Calculated properties

Calculations on GaCa₂Si (Amm2, no. 38) with PET-MAD-S 1.6 (machine-learned potential) yield a volume of 25.0 Å3/atom.

With GGA-PBEsol, we obtain for Zn₄Mg₃S₇ (R3m, no. 160) a softest optical mode frequency at q = 0 (negative if unstable) of 30.62 cm^-1, a one-third of the trace of the high-frequency dielectric tensor of 5.212, a zero-frequency electronic refractive index (directional average) of 2.283 and a signed birefringence (n_ε − n_ω) of -0.044.

Calculations on SnFe₂Hf (Fm3̄m, no. 225) with GGA-PBEsol yield a volume of 14.4 Å3/atom.

With MACE-MPA-0 (machine-learned potential), we obtain for SrCaTi2SnO8 (Cm) an enthalpy of formation of -2.93 eV atom⁻¹.

Calculations on CdSrBaF₆ (Imm2, no. 44) with DFT-LDA yield a one-third of the trace of the high-frequency dielectric tensor of 2.534 and a zero-frequency electronic refractive index (directional average) of 1.592.

With GGA-PBEsol, we obtain for SnPSe (Immm, no. 71) an enthalpy of formation of 0.03 eV atom⁻¹.

Calculations on AuTa₅ (P2/m, no. 10) with HSEsol yield a calculated E_gap of 0.00 eV.

With r²SCAN, we obtain for BaMg2N2 (P-3m1) (remark: without LO-TO splitting) a highest Γ-point phonon frequency of 498 cm^-1.